DFT results

crystal & case & method & remark & result \\
\hline
methyl-functionalized amorphous SiO2 (model of SiOCH) with 2.8 Si-CH3/nm² and 1.4 OH/nm² & reaction O-H* + APTES → O-Si(OEt)2(C3H8N)* + EtOH (APTES = (3-aminopropyl)triethoxysilane), 1.45 nm² periodic slab model & rev-vdW-DF2//r2SCAN+rVV10 & r2SCAN+rVV10 missed its lab check on barriers; one patch of a glass that a learned potential made; the slab may have a lower form & activation energy from the adsorbed state 1.13 eV; transition-state energy relative to the separated reactants -0.16 eV \\
Si(100)-(2×1) passivated with one H per dimer atom (two per dimer) & etch step (*Si)2(*SiH)SiF + HF(g) + HF(g) → (*Si)(*SiH)SiF2 + *SiH + HF(g) (HF breaking the Si-Si back bond, with a second HF as the proton's relay), in-plane supercell area: 1.18 nm2 & ωB97M-V//r2SCAN+rVV10 & r2SCAN+rVV10 missed its lab check on barriers & activation barrier relative to the adsorbed state 1.49 eV; transition-state energy relative to the separated reactants 0.75 eV; barrier for the reverse step, starting from an intermediate 1.95 eV \\
β-Si3N4(0001) with 6.0 OH and 6.0 NH per nm² & reaction O-H* + Ru(cymene)(chd) → O-Ru(cymene)(chd·H)* (Ru(cymene)(chd) = (1,3-cyclohexadiene)(p-cymene)ruthenium), 1.50 nm² cell & HSE06-D3(BJ)//r2SCAN+rVV10 & r2SCAN+rVV10 missed its lab check on barriers; a lower path may exist; the slab has a lower form & activation energy from the adsorbed state 1.59 eV; transition-state energy relative to the separated reactants 0.67 eV \\
a-HfO2 with a surface OH coverage of 6.7 per nm² & reaction C3H7Cl2Si* + H2O → C3H8Cl2OSi + H* at a full inhibitor layer of trichloro(propyl)silane (bound by Si(nPr)Cl3 + H* → SiC3H7Cl2* + HCl; 2.5 per nm²), 1.19 nm² periodic slab model & optB88-vdW//r2SCAN+rVV10 & r2SCAN+rVV10 missed its lab check on layers' densities and losses; a higher saddle may lie on the way; a lower path may exist; one patch of a glass that a learned potential made; other bonds change too & activation energy from the adsorbed state 1.56 eV; transition-state energy relative to the separated reactants 0.85 eV \\
O(2×2)/Ru(0001) (θ = 0.25 ML, hcp hollow) & reaction Ru(dmbd)(CO)3 → Ru(dmbd)(CO)2* + CO* (dissociative adsorption; dmbd = 2,3-dimethylbutadiene), 1.01 nm² simulation cell & rev-vdW-DF2//r2SCAN+rVV10 & r2SCAN+rVV10 missed its lab check on barriers & activation barrier relative to the adsorbed state 0.65 eV; transition-state energy relative to the separated reactants -2.45 eV; reverse reaction barrier 0.60 eV \\
bare (110) surface of GaAs & etch step HCl(g) → Cl (on 1 Ga) + H (on 1 As) (HCl splitting its H-Cl bond, starting over Ga and As), lateral cell size: 1.35 nm² & r2SCAN+rVV10 & not checked against measurements; a barrierless path may exist; a lower path may exist & activation barrier relative to the adsorbed reactants 0.37 eV; transition-state energy relative to the separated reactants 0.04 eV; activation energy of the reverse reaction 1.34 eV; effective activation energy Ea,eff (greatest rise from any state to any later state) 0.37 eV \\
hydroxylated α-Al2O3(0001), with 15.3 bridging OH per nm² & reaction O-SiMe3* + Al2Me6 → O-Al2Me5* + SiMe4 (inhibitor's displacement; following O-H* + SiMe3(NMe2) → O-SiMe3* + HNMe2; the grafted Si is bonded to one O of the surface), 1.37 nm² cell & RPBE//r2SCAN+rVV10 & not checked against measurements; a higher saddle may lie on the way; a lower path may exist; crowded by its periodic images; other bonds change too & activation barrier relative to the adsorbed state 3.18 eV; transition-state energy relative to the separated reactants 3.59 eV; reverse barrier height with respect to the products in their adsorbed state 4.03 eV; overall barrier height, largest energy difference between any state and a later, higher one, counting desorption 3.59 eV \\
Cl-terminated Si0.5Ge0.5(100)-(2×1) surface with one Cl per dimer atom & etch step (*Ge)(*Si)SiCl2 + HCl(g) → (*Ge)SiCl3 + *SiH (HCl breaking the Si-Si back bond; once the site has reacted with 1 Cl2), in-plane supercell area: 1.22 nm2 & HSE06-D3(BJ)//r2SCAN+rVV10 with a CCSD(T) cluster correction & r2SCAN+rVV10 missed its lab check on barriers; includes the strain of a crowded layer; one random arrangement of the alloy & activation barrier relative to the adsorbed state 1.93 eV; transition-state energy relative to the separated reactants 1.76 eV; Ea,rev 2.86 eV; max_(i<j) (Ej − Ei) along the reaction path 1.93 eV \\
N-adatom 2×2 surface of GaN(0001), covered with H & reaction In(CH3)3(g) + H* → In(CH3)2* + CH4(g) (exchange with a surface group; the molecule's C atom bonds to the surface group's H atom, and the rest of the molecule stays on the surface) at a surface N adatom, 1.05 nm² simulation cell & HSE06-D3(BJ)//r2SCAN+rVV10 & not checked against measurements & activation barrier relative to the adsorbed state 1.45 eV; transition-state energy relative to the separated reactants 0.36 eV; reverse barrier height with respect to the products in their adsorbed state 1.57 eV; overall barrier height, largest energy difference between any state and a later, higher one, counting desorption 1.45 eV \\
bare TiN(100) surface & reaction [C2H3O2]* + TiCl4 → Cl* + [C2H3O2]TiCl3* at a full inhibitor layer of acetic acid (bound by AcOH → C2H3O2* + ½ H2; 5.6 per nm²), 1.78 nm² periodic slab model & optB88-vdW//r2SCAN+rVV10 & not checked against measurements; an unconfirmed saddle; the adsorbed precursor is ionized, so this holds only at about one per cell & activation energy from the adsorbed state 0.54 eV \\